Simulation summary

At the r²SCAN+rVV10 level, alpha-AgSO₄ (#15) shows a modulus of rigidity of 24 GPa and an E of 61 GPa.